Computed values

r2SCAN + SOC gives AcIF2 (space group P-3m1) a SOC-induced valence-band spin splitting of 0.00 meV, a valence-band spin-splitting coefficient α of 0.00 eV Å, a conduction-electron spin splitting of 0.00 meV and a spin-splitting parameter α of the conduction band of 0.00 eV Å.

r2SCAN + SOC predicts that C15H12ClN3O (space group #2) has a SOC-induced valence-band spin splitting of 0.00 meV, a valence-band spin-splitting coefficient α of 0.00 eV Å, a conduction-electron spin splitting of 0.00 meV and a spin-splitting parameter α of the conduction band of 0.00 eV Å.

r2SCAN + SOC gives ordered Ba0.75Sr0.25F2 (space group #139) a SOC-induced valence-band spin splitting of 0.00 meV, a valence-band spin-splitting coefficient α of 0.00 eV Å, a conduction-electron spin splitting of 0.00 meV and a spin-splitting parameter α of the conduction band of 0.00 eV Å.

r2SCAN + SOC predicts that Rb3Ag(SeO4)2 (space group #164) has a SOC-induced valence-band spin splitting of 0.00 meV, a valence-band spin-splitting coefficient α of 0.00 eV Å, a conduction-electron spin splitting of 0.00 meV and a spin-splitting parameter α of the conduction band of 0.00 eV Å.